Simulation summary

According to DFT-LDA, wurtzite AlN co-doped with Zn (25% of cation sites) and Ge (25% of cation sites) (stress-free, one quasi-random Al24Zn12Ge12N48 cell, single domain) (remark: not checked against measurements) has a piezoelectric coefficient e33 of 1.04 C m⁻², a piezoelectric coefficient e31 of -0.51 C m⁻², a piezoelectric coefficient e15 of -0.36 C m⁻² and a piezoelectric stress constant e31,f of a clamped thin film of -0.80 C m⁻².
According to HSE, wurtzite GaN co-doped with Li (4.17% of cation sites) and Si (8.33% of cation sites) (stress-free, one quasi-random Ga42Si4Li2N48 cell, single domain) (remark: not checked against measurements) has a piezoelectric coefficient e33 of 0.79 C m⁻², a piezoelectric coefficient e31 of -0.40 C m⁻², a piezoelectric coefficient e15 of -0.28 C m⁻² and a piezoelectric stress constant e31,f of a clamped thin film of -0.59 C m⁻².
At the r²SCAN+rVV10 level, HfO₂ (Pca2₁) doped with Si at 6.25% of the cation sublattice ((111) film at 0% biaxial strain, one quasi-random Hf30Si2O64 cell, single domain, axis 1 the long one and 3 along the polarization as counted from fluorite) (remark: not checked against measurements) shows a piezoelectric coefficient e33 of -2.02 C m⁻², a piezoelectric coefficient e31 of -2.56 C m⁻², a piezoelectric coefficient e32 of -1.62 C m⁻², a piezoelectric coefficient e15 of -0.62 C m⁻² and a piezoelectric coefficient e24 of 0.70 C m⁻².
At the GGA-PBEsol level, wurtzite Al₀.₇₅Sc₀.₂₅N with 4.17% Y on the cation sublattice (stress-free, one quasi-random Al34Sc12Y2N48 cell, single domain) (remark: not checked against measurements) shows a piezoelectric coefficient e33 of 2.38 C m⁻², a piezoelectric coefficient e31 of -0.75 C m⁻², a piezoelectric coefficient e15 of -0.30 C m⁻² and a piezoelectric stress constant e31,f of a clamped thin film of -2.15 C m⁻².
At the r²SCAN+rVV10 level, wurtzite-type AlN containing Hf at 6.25% of cation sites and charge-balancing cation vacancies at 2.08% of cation sites (stress-free, one quasi-random Al44Hf3N48 cell, single domain) (remark: not checked against measurements) shows a piezoelectric coefficient e33 of 1.71 C m⁻², a piezoelectric coefficient e31 of -0.57 C m⁻², a piezoelectric coefficient e15 of -0.32 C m⁻² and a piezoelectric stress constant e31,f of a clamped thin film of -1.15 C m⁻².
According to DFT-LDA, Al/F co-substituted polar orthorhombic HfO₂, Al at 12.5% of the cation sublattice and F at 6.25% of the anion sublattice (stress-free, one quasi-random Hf28Al4O60F4 cell, single domain, axis 1 the long one and 3 along the polarization as counted from fluorite) (remark: not checked against measurements; a more distorted form of the stress-free polar phase is lower) has a piezoelectric coefficient e33 of -1.41 C m⁻², a piezoelectric coefficient e31 of -2.24 C m⁻², a piezoelectric coefficient e32 of -1.67 C m⁻², a piezoelectric coefficient e15 of -0.39 C m⁻² and a piezoelectric coefficient e24 of 0.51 C m⁻².
At the DFT-LDA level, wurtzite AlN co-doped with Mg (16.7% of cation sites) and Ta (8.33% of cation sites) (stress-free, one quasi-random Al36Mg8Ta4N48 cell, single domain) (remark: not checked against measurements) shows a piezoelectric coefficient e33 of 2.00 C m⁻², a piezoelectric coefficient e31 of -0.63 C m⁻², a piezoelectric coefficient e15 of -0.32 C m⁻² and a piezoelectric stress constant e31,f of a clamped thin film of -1.51 C m⁻².
At the HSE level, wurtzite GaN with 37.5% Sc on the cation sublattice (stress-free, one quasi-random Ga30Sc18N48 cell, single domain) (remark: not checked against measurements) shows a piezoelectric coefficient e33 of 1.74 C m⁻², a piezoelectric coefficient e31 of -0.53 C m⁻², a piezoelectric coefficient e15 of -0.23 C m⁻² and a piezoelectric stress constant e31,f of a clamped thin film of -1.50 C m⁻².
At the GGA-PBEsol level, polar orthorhombic (Pca21) ZrO₂ with Sc on 6.25% of the cation sites and compensating vacancies on 1.56% of the O sites ((111) film at 0% biaxial strain, one quasi-random Zr30Sc2O63 cell, single domain, axis 1 the long one and 3 along the polarization as counted from fluorite) (remark: not checked against measurements) shows a piezoelectric coefficient e33 of -1.28 C m⁻², a piezoelectric coefficient e31 of -1.26 C m⁻², a piezoelectric coefficient e32 of -1.63 C m⁻², a piezoelectric coefficient e15 of -0.20 C m⁻² and a piezoelectric coefficient e24 of 0.76 C m⁻².
According to DFT-LDA, wurtzite-type GaN containing Hf at 6.25% of cation sites and charge-balancing cation vacancies at 2.08% of cation sites (stress-free, one quasi-random Ga44Hf3N48 cell, single domain) (remark: not checked against measurements) has a piezoelectric coefficient e33 of 0.95 C m⁻², a piezoelectric coefficient e31 of -0.42 C m⁻², a piezoelectric coefficient e15 of -0.31 C m⁻² and a piezoelectric stress constant e31,f of a clamped thin film of -0.69 C m⁻².
At the GGA-PBEsol level, polar orthorhombic (Pca21) Hf₀.₅Zr₀.₅O₂ with Yb on 12.5% of the cation sites and compensating vacancies on 3.12% of the O sites (stress-free, one quasi-random Hf14Zr14Yb4O62 cell, single domain, axis 1 the long one and 3 along the polarization as counted from fluorite) (remark: not checked against measurements; functionals disagree widely) shows a piezoelectric coefficient e33 of -0.58 C m⁻².
At the GGA-PBEsol level, polar orthorhombic (Pca21) ZrO₂ with Mn on 6.25% of the cation sites and compensating vacancies on 3.12% of the O sites (stress-free, one quasi-random Zr30Mn2O62 cell, single domain, axis 1 the long one and 3 along the polarization as counted from fluorite) (remark: not checked against measurements) shows a piezoelectric coefficient e33 of -1.26 C m⁻², a piezoelectric coefficient e31 of -1.30 C m⁻², a piezoelectric coefficient e32 of -1.68 C m⁻², a piezoelectric coefficient e15 of -0.19 C m⁻² and a piezoelectric coefficient e24 of 0.66 C m⁻².
At the HSE level, B4-type AlN with 25% of its cation sites occupied by B, columnar dopant ordering along the c axis (stress-free, Al36B12N48 cell, single domain) (remark: not checked against measurements) shows a piezoelectric coefficient e33 of 1.35 C m⁻², a piezoelectric coefficient e31 of -0.50 C m⁻², a piezoelectric coefficient e15 of -0.17 C m⁻² and a piezoelectric stress constant e31,f of a clamped thin film of -0.96 C m⁻².
At the HSE level, wurtzite AlN co-doped with Ga (12.5% of cation sites) and Lu (12.5% of cation sites) (stress-free, one quasi-random Al36Ga6Lu6N48 cell, single domain) (remark: not checked against measurements) shows a piezoelectric coefficient e33 of 1.63 C m⁻², a piezoelectric coefficient e31 of -0.62 C m⁻², a piezoelectric coefficient e15 of -0.33 C m⁻² and a piezoelectric stress constant e31,f of a clamped thin film of -1.25 C m⁻².
According to GGA-PBEsol, wurtzite AlN co-doped with Ca (25% of cation sites) and Ta (12.5% of cation sites) (stress-free, one quasi-random Al30Ca12Ta6N48 cell, single domain) (remark: not checked against measurements) has a piezoelectric coefficient e33 of 2.25 C m⁻², a piezoelectric coefficient e31 of -0.42 C m⁻², a piezoelectric coefficient e15 of -0.30 C m⁻² and a piezoelectric stress constant e31,f of a clamped thin film of -2.02 C m⁻².
According to DFT-LDA, wurtzite AlN co-doped with B (4.17% of cation sites) and La (4.17% of cation sites) (stress-free, one quasi-random Al44B2La2N48 cell, single domain) (remark: not checked against measurements) has a piezoelectric coefficient e33 of 1.72 C m⁻², a piezoelectric coefficient e31 of -0.63 C m⁻², a piezoelectric coefficient e15 of -0.47 C m⁻² and a piezoelectric stress constant e31,f of a clamped thin film of -1.20 C m⁻².